Computed values

Crystal & Symmetry & System & Theory & Result \\
\hline
Ba2CoPtN & P4/mmm, no. 123 & on the lattice of Ca2CoPtN & PBEsol & DOS near E_F (about ±0.2 eV) 0.338 states/eV per atom; C11 339.7 GPa; C12 102.2 GPa; C13 124.0 GPa; C33 432.6 GPa; C44 41.85 GPa \\
Cu2CdSnTe4 & Pmm2, no. 25 & - & MVS & calculated band-gap energy 0.33 eV \\